Simulation summary

When a Ti atom occupying a Sc lattice site in Sc₃RuGa₃Ge₂ (space group P31m) (on 1 of 9 sublattice sites) is calculated with OFR2, the DOS within ~0.4 eV of E_F is 0.303 states/eV per atom. When a (001)-oriented surface of NbRuP (space group Pnma) (3.6-Å-thick slab) is calculated with HSE06, the DOS within ~0.2 eV of E_F is 0.610 states/eV per atom. We ran PBEsol on MgScAu₂Si₂ (space group Amm2) and found that its DOS within ~0.4 eV of E_F is 0.303 states/eV per atom. We ran PBE0@PBE on a (11-20)-oriented surface of ordered Ga₀.₇₅Al₀.₂₅As (space group P3m1) (4.0-Å-thick slab) and found that its calculated band gap is 3.27 eV. In experiments on Ga0.75Al0.25As (alloy, F-43m), the band gap is 1.81 eV (film, 300 K, direct, reflectivity). We ran mBEEF on an Au atom occupying a Cu lattice site (site 2 of 2) in PtCu₃ (space group I4/mmm) (on 1 of 24 sublattice sites) and found that its DOS within ~0.4 eV of E_F is 0.371 states/eV per atom. We ran PBEsol on GaAlTe₃ (space group Cc) and found that its bulk modulus is 28 GPa. When Ti₄CuAl₃ (space group P4/mmm) is calculated with r2SCAN, the DOS within ~0.4 eV of E_F is 0.826 states/eV per atom. When Mg₅Ag₅Zn₂ (space group C2/m) is calculated with r2SCAN, the lattice parameter a is 7.953 Å, the b-axis lattice constant is 4.576 Å and the c-axis lattice parameter is 12.21 Å.